First-principles data

crystal	space group	case	functional	remark	result
HfSiO4	I41/amd	Si on Hf's site next to Si on Hf's site, charge +2, spin 1, about C1 symmetry, nucleus: O with 1 Si at 1.67 Å and 1 Hf at 2.16 Å, 2.84 Å from the atom with the most spin	r2SCAN on HSE06 geometries	-	quadrupolar coupling constant χ of oxygen-17 -11.8 MHz; site spin magnetisation (Voronoi-cell integration) 0.741 electrons
monoclinic ZrO2	-	Ta_{Zr}–La_{Zr} center, charge +1, spin 1/2, about C1 symmetry, nucleus: O with 3 Zr at 2.06 to 2.16 Å, 2.79 Å from the atom with the most spin	PBEsol on HSE06 geometries	a lower, rearranged state exists; the sign means little, as η is near 1	quadrupolar coupling constant χ of oxygen-17 -0.53 MHz
monoclinic HfO2	-	Rh_{Hf}, charge +2, spin 3/2, about C1 symmetry, nucleus: O with 1 Rh at 1.90 Å and 2 Hf at 2.11 to 2.17 Å, 1.9 Å from the atom with the most spin	r2SCAN on HSE06 geometries	a lower, rearranged state exists	quadrupolar coupling constant χ of oxygen-17 -5.81 MHz; site spin magnetisation (Voronoi-cell integration) 0.157 electrons
θ-Al2O3	-	V_{O}–Si_{Al} center, charge 0, spin 1/2, on the Al site with 4 O at a mean 1.77 Å and the O site with 3 Al at a mean 1.79 Å, about C1 symmetry, nucleus: O with 3 Al at 1.75 to 1.88 Å, 1.87 Å from the atom with the most spin	r2SCAN on HSE06 geometries	-	quadrupolar coupling constant χ of oxygen-17 2.54 MHz; site spin magnetisation (Voronoi-cell integration) 0.053 electrons
HfZrO4 (hafnium zirconium oxide)	Pc	H_{i}–W_{Hf} center, polar orthorhombic phase, Hf and Zr in alternate (001) planes, charge -2, spin 1/2, about C1 symmetry, nucleus: O with 1 Hf at 2.04 Å, 1 W at 2.06 Å, 1 Zr at 2.06 Å and 1 H at 2.20 Å, 2.06 Å from the atom with the most spin	r2SCAN on HSE06 geometries	-	quadrupolar coupling constant χ of oxygen-17 -2.84 MHz; site spin magnetisation (Voronoi-cell integration) 0.043 electrons